Calculations on an O atom (bonded to 2 In, 1 Ga and 1 Zn; to 2 In and 1 Ga without the defect; 2.43 Å from the defect) at an O vacancy with one H 2.9 Å away (charge -1; as H on metal; the missing O was bonded to 2 In, 1 Ga and 1 Zn; the metals nearest to the vacant site are In at 1.4 Å, Ga at 1.7 Å, In at 2.5 Å, Zn at 2.5 Å and In at 3.6 Å) in amorphous InGaZnO_x (In/Ga/Zn molar ratio 3/1/1) with HSE06 on r2SCAN geometries (remark: such values missed their lab check; a learned potential made the glass; metals trap two of the electrons, and in HSE06 such forms are almost never as stable as charge +1; the sign means little, as η is near 1) yield a quadrupole coupling C_Q of ¹⁷O of 3.49 MHz.
With DFT (r2SCAN), we obtain for an O atom (bonded to 3 Ga; 3.45 Å from the defect) at an O vacancy holding one H (charge -1; as H on metal; the missing O was bonded to 2 Ga and 1 Zn; nearest metals Ga at 1.4 Å, Ga at 1.8 Å, Zn at 2.8 Å, Ga at 3.2 Å and Ga at 3.3 Å) in amorphous gallium zinc oxide with an atomic Ga:Zn ratio of 5:1 (remark: such values missed their lab check; a learned potential made the glass; metals trap two of the electrons) a quadrupole coupling C_Q of ¹⁷O of 5.22 MHz and a field-gradient asymmetry η of 0.35.
Calculations on an O atom (bonded to 2 In, 1 Ga and 1 Zn; 3.41 Å from the defect) at interstitial H (charge -1; as a hydroxyl; nearest metals Zn at 2.4 Å, Zn at 2.5 Å, Zn at 2.6 Å, Zn at 2.7 Å and In at 2.8 Å) in amorphous InGaZnO_x (In/Ga/Zn molar ratio 1/1/2) with DFT (r2SCAN) (remark: such values missed their lab check; a learned potential made the glass; it may ionize in a larger cell; metals trap two of the electrons, and in HSE06 such forms are almost never as stable as charge +1) yield a quadrupole coupling C_Q of ¹⁷O of 3.56 MHz and a field-gradient asymmetry η of 0.40.
Calculations on an O atom (bonded to 2 In and 2 Zn; 2.60 Å from the defect) at an O vacancy with two H 4.1 and 4.2 Å away (charge 0; as two H on metals; the missing O was bonded to 4 In; the metals nearest to the vacant site are In at 2.3 Å, In at 2.6 Å, In at 2.6 Å, In at 2.8 Å and Zn at 3.0 Å) in amorphous In-Zn oxide (In:Zn = 1:2) with LAK on r2SCAN geometries (remark: such values missed their lab check; a learned potential made the glass; the sign means little, as η is near 1) yield a quadrupole coupling C_Q of ¹⁷O of -2.43 MHz.
Calculations on an O atom (bonded to 1 In and 3 Ga at 1.91 to 2.16 Å) in amorphous indium gallium oxide with an atomic In:Ga ratio of 1:2 (melt-quench model no. 5, without defects) with HSE06 on r2SCAN geometries (remark: such values missed their lab check; a learned potential made the glass) yield a quadrupole coupling C_Q of ¹⁷O of -1.90 MHz.
With DFT (r2SCAN), we obtain for an O atom (bonded to 3 In and 1 Ga; 3.77 Å from the defect) at an O vacancy with one H 4.1 Å away (charge -1; as H on metal; the missing O was bonded to 1 In and 2 Ga; the metals nearest to the vacant site are In at 1.6 Å, In at 1.6 Å, In at 2.9 Å, In at 3.2 Å and Ga at 3.5 Å) in amorphous indium gallium oxide with an atomic In:Ga ratio of 2:1 (remark: such values missed their lab check; a learned potential made the glass; metals trap two of the electrons, and in HSE06 such forms are almost never as stable as charge +1) a quadrupole coupling C_Q of ¹⁷O of 3.63 MHz and a field-gradient asymmetry η of 0.85.
With DFT (r2SCAN), we obtain for an O atom (bonded to 2 In and 1 Ga; 2.61 Å from the defect) at an O vacancy with one H 2.6 Å away (charge -1; as H on metal; the missing O was bonded to 1 In, 1 Ga and 2 Zn; the metals nearest to the vacant site are Ga at 1.6 Å, In at 1.7 Å, Zn at 2.2 Å, Zn at 2.3 Å and Zn at 3.6 Å) in amorphous InGaZnO_x (In/Ga/Zn molar ratio 2/1/1) (remark: such values missed their lab check; a learned potential made the glass; metals trap two of the electrons, and in HSE06 such forms are almost never as stable as charge +1) a quadrupole coupling C_Q of ¹⁷O of 2.79 MHz and a field-gradient asymmetry η of 0.49.
With HSE06 on r2SCAN geometries, we obtain for an O atom (bonded to 2 In and 2 Zn at 1.90 to 2.28 Å) in amorphous indium zinc oxide with an atomic In:Zn ratio of 1:5 (melt-quench model no. 3, without defects) (remark: such values missed their lab check; a learned potential made the glass) a quadrupole coupling C_Q of ¹⁷O of -2.73 MHz.
With DFT (r2SCAN), we obtain for an O atom (bonded to 1 In and 2 Ga; 3.97 Å from the defect) at an O vacancy holding one H (charge +1; as H on metal; the missing O was bonded to 1 In, 1 Ga and 2 Zn; nearest metals Zn at 1.9 Å, Zn at 2.0 Å, Ga at 2.1 Å, In at 2.4 Å and In at 3.3 Å) in amorphous In-Ga-Zn oxide (In:Ga:Zn = 2:3:1) (remark: such values missed their lab check; a learned potential made the glass) a quadrupole coupling C_Q of ¹⁷O of 4.72 MHz and a field-gradient asymmetry η of 0.43.
With LAK on r2SCAN geometries, we obtain for an O atom (bonded to 3 In and 1 Ga; 3.91 Å from the defect) at interstitial H (charge +1; as a hydroxyl; nearest metals In at 2.6 Å, Ga at 2.6 Å, Ga at 2.7 Å, In at 2.9 Å and In at 2.9 Å) in amorphous indium gallium oxide with an atomic In:Ga ratio of 3:1 (remark: such values missed their lab check; a learned potential made the glass) a quadrupole coupling C_Q of ¹⁷O of -1.95 MHz.
With DFT (r2SCAN), we obtain for an O atom (bonded to 2 Ga and 1 Zn at 1.82 to 1.97 Å) in amorphous InGaZnO_x (In/Ga/Zn molar ratio 1/3/6) (melt-quench model no. 6, without defects) (remark: such values missed their lab check; a learned potential made the glass) a quadrupole coupling C_Q of ¹⁷O of 4.26 MHz and a field-gradient asymmetry η of 0.72.
Calculations on an O atom (bonded to 1 Ga and 2 Zn; 3.65 Å from the defect) at an O vacancy holding one H (charge +1; as H on metal; the missing O was bonded to 1 Ga and 2 Zn; nearest metals Ga at 1.8 Å, Zn at 1.9 Å, Zn at 2.6 Å, Zn at 3.4 Å and Ga at 3.4 Å) in amorphous gallium zinc oxide with an atomic Ga:Zn ratio of 1:2 with HSE06 on r2SCAN geometries (remark: such values missed their lab check; a learned potential made the glass) yield a quadrupole coupling C_Q of ¹⁷O of 5.26 MHz.
With DFT (r2SCAN), we obtain for an O atom (bonded to 3 Ga; 3.07 Å from the defect) at interstitial H (charge +1; as a hydroxyl; nearest metals Ga at 2.3 Å, In at 2.4 Å, Ga at 2.5 Å, In at 2.7 Å and Ga at 2.8 Å) in amorphous indium gallium oxide with an atomic In:Ga ratio of 1:5 (remark: such values missed their lab check; a learned potential made the glass) a quadrupole coupling C_Q of ¹⁷O of 5.76 MHz and a field-gradient asymmetry η of 0.80.
Calculations on an O atom (bonded to 3 Ga and 1 Zn; to 2 Ga and 1 Zn without the defect; 3.30 Å from the defect) at interstitial H (charge -1; as H on metal; nearest metals Zn at 1.6 Å, Ga at 1.9 Å, Ga at 2.9 Å, Ga at 2.9 Å and Ga at 3.0 Å) in amorphous Ga-Zn oxide (Ga:Zn = 2:1) with HSE06 on r2SCAN geometries (remark: such values missed their lab check; a learned potential made the glass; usually not the lowest form at this charge) yield a quadrupole coupling C_Q of ¹⁷O of -4.18 MHz.
Calculations on an O atom (bonded to 4 Zn; 3.78 Å from the defect) at interstitial H (charge +1; as a hydroxyl; nearest metals Zn at 2.4 Å, Zn at 2.4 Å, Zn at 2.5 Å, Zn at 2.5 Å and Zn at 2.7 Å) in amorphous gallium zinc oxide with an atomic Ga:Zn ratio of 1:5 with DFT (r2SCAN) (remark: such values missed their lab check; a learned potential made the glass; the sign means little, as η is near 1) yield a quadrupole coupling C_Q of ¹⁷O of 2.25 MHz and a field-gradient asymmetry η of 0.99.
With DFT (r2SCAN), we obtain for an O atom (bonded to 4 In; 2.64 Å from the defect) at an O vacancy holding two H (charge 0; as two H on metals; the missing O was bonded to 4 In; nearest metals In at 2.1 Å, In at 2.2 Å, In at 2.3 Å, In at 2.4 Å and Ga at 3.2 Å) in amorphous InGaZnO_x (In/Ga/Zn molar ratio 4/1/1) (remark: such values missed their lab check; a learned potential made the glass) a quadrupole coupling C_Q of ¹⁷O of 2.33 MHz and a field-gradient asymmetry η of 0.69.
Calculations on an O atom (bonded to 3 In and 1 Ga at 2.09 to 2.24 Å) in amorphous InGaZnO_x (In/Ga/Zn molar ratio 3/2/1) (melt-quench model no. 4, without defects) with HSE06 on r2SCAN geometries (remark: such values missed their lab check; a learned potential made the glass) yield a quadrupole coupling C_Q of ¹⁷O of 2.63 MHz.
With DFT (r2SCAN), we obtain for an O atom (bonded to 2 In, 1 Ga and 1 Zn; to 1 In, 1 Ga and 2 Zn without the defect; 2.23 Å from the defect) at an O vacancy with one H 3.2 Å away (charge -1; as H on metal; the missing O was bonded to 1 In, 1 Ga and 2 Zn; the metals nearest to the vacant site are Ga at 1.5 Å, In at 1.9 Å, Zn at 2.2 Å, In at 3.0 Å and In at 3.6 Å) in amorphous InGaZnO_x (In/Ga/Zn molar ratio 2/1/2) (remark: such values missed their lab check; a learned potential made the glass; metals trap two of the electrons, and in HSE06 such forms are almost never as stable as charge +1) a quadrupole coupling C_Q of ¹⁷O of 2.41 MHz and a field-gradient asymmetry η of 0.56.
Calculations on an O atom (bonded to 1 In, 1 Ga and 1 Zn; 2.98 Å from the defect) at interstitial H (charge -1; as H on metal; nearest metals Ga at 1.7 Å, Zn at 1.7 Å, Zn at 2.7 Å, Ga at 3.3 Å and Ga at 3.3 Å) in amorphous InGaZnO4 with DFT (r2SCAN) (remark: such values missed their lab check; a learned potential made the glass; usually not the lowest form at this charge; includes a lasting rearrangement of the glass) yield a quadrupole coupling C_Q of ¹⁷O of 4.96 MHz and a field-gradient asymmetry η of 0.38.
Calculations on an O atom (bonded to 3 In and 1 Zn; 3.17 Å from the defect) at an O vacancy (charge 0; the missing O was bonded to 3 In and 1 Zn; nearest metals In at 1.7 Å, In at 2.2 Å, Zn at 2.3 Å, In at 2.7 Å and Zn at 3.4 Å) in amorphous indium zinc oxide with an atomic In:Zn ratio of 2:1 with DFT (r2SCAN) (remark: such values missed their lab check; a learned potential made the glass; it may ionize in a larger cell) yield a quadrupole coupling C_Q of ¹⁷O of -3.61 MHz and a field-gradient asymmetry η of 0.37.
Calculations on an O atom (bonded to 2 In and 1 Zn; to 3 In and 1 Zn without the defect; 3.30 Å from the defect) at an O vacancy (charge +2; the missing O was bonded to 2 In and 1 Zn; nearest metals Zn at 1.7 Å, In at 2.5 Å, In at 2.6 Å, In at 3.4 Å and In at 3.5 Å) in amorphous InGaZnO_x (In/Ga/Zn molar ratio 10/1/1) with DFT (r2SCAN) (remark: such values missed their lab check; a learned potential made the glass) yield a quadrupole coupling C_Q of ¹⁷O of 4.84 MHz and a field-gradient asymmetry η of 0.25.
Calculations on an O atom (bonded to 3 Ga at 1.84 to 1.98 Å) (the higher in coupling of 2 such) in amorphous form of Ga₂O₃ (melt-quench model no. 5, without defects) with DFT (r2SCAN) (remark: such values missed their lab check; a learned potential made the glass) yield a quadrupole coupling C_Q of ¹⁷O of 6.80 MHz and a field-gradient asymmetry η of 0.42.
Calculations on an O atom (bonded to 1 Ga and 2 Zn; 3.03 Å from the defect) at interstitial H (charge -1; as H on metal; nearest metals Zn at 1.6 Å, Zn at 1.8 Å, Ga at 3.1 Å, Ga at 3.2 Å and Zn at 3.3 Å) in amorphous gallium zinc oxide with an atomic Ga:Zn ratio of 1:1 with DFT (r2SCAN) (remark: such values missed their lab check; a learned potential made the glass; usually not the lowest form at this charge) yield a quadrupole coupling C_Q of ¹⁷O of 5.39 MHz and a field-gradient asymmetry η of 0.31.
With LAK on r2SCAN geometries, we obtain for an O atom (bonded to 1 In and 3 Zn; 2.97 Å from the defect) at an O vacancy (charge 0; the missing O was bonded to 1 In and 3 Zn; nearest metals In at 1.7 Å, Zn at 1.8 Å, Zn at 2.1 Å, Zn at 2.5 Å and In at 3.3 Å) in amorphous indium zinc oxide with an atomic In:Zn ratio of 1:3 (remark: such values missed their lab check; a learned potential made the glass; it may ionize in a larger cell) a quadrupole coupling C_Q of ¹⁷O of 4.24 MHz.